Calculated properties

MgCu4Zn (F-43m) was studied in r²SCAN, where its mass per unit volume equals 7.125 g/cc, its average nearest-neighbour interatomic distance equals 2.557 Å, its a-axis lattice constant equals 6.844 Å and its ⟨d_NN⟩ (Zn site, 16-fold coordination) equals 2.869 Å.

Within PBEsol, TiNb3Ru (R3m) is found to have a mean atomic volume of 16.2 Å^3/atom.

LiAg3I4 (I-42m) (+3% biaxial strain in the (001) plane) was studied in HISS+SOC, where its calculated energy gap equals 3.15 eV.

FeIr3Rh (Cm) was studied in PET-OMat-S (machine-learned potential) (remark: not the ground state), where its heat of formation equals -0.06 eV per atom.